Computed values

Within one-shot HSE06 on r2SCAN+rVV10 orbitals and geometries, a free-standing (111) slab of polar orthorhombic (Pca21) ZrO₂ with 8 cation layers (polar c axis, OH⁻ groups added to the positive face and H⁺ ions to the negative face, 1 of each per 46 Å² surface cell) (remark: this method missed its lab check; sensitive to the arrangement of H; the k-mesh can miss a band edge) is found to have an ionisation energy (from the bulk band edge, polarization's positive face) of 7.67 eV and an ionisation energy (from the bulk band edge, polarization's negative face) of 7.13 eV.
Within r2SCAN+rVV10, a free-standing (010) film of 6 cation layers cut from polar orthorhombic (Pca21) HfO2 (polar axis c, with 2 HCl taken up on each face per 26 Å² cell) (remark: not checked against measurements; sensitive to the arrangement of H; the k-mesh can miss a band edge) is found to have an ionisation energy (mean of both faces) of 8.03 eV, an electron affinity (mean of both faces) of 3.78 eV and a calculated band gap (counting any surface states) of 4.25 eV.
a free-standing (001) slab of polar orthorhombic (Pca21) Hf₀.₅Zr₀.₅O₂ with 3 cation layers (c-axis polarization, alternating hafnium and zirconium planes, uncovered surfaces) was studied in one-shot HSE06 on r2SCAN+rVV10 orbitals and geometries (remark: this method missed its lab check; it may have no barrier to the lower form; only metastable; the k-mesh can miss a band edge), where its ionisation energy (from the bulk band edge, polarization's positive face) equals 7.07 eV and its ionisation energy (from the bulk band edge, polarization's negative face) equals 9.45 eV.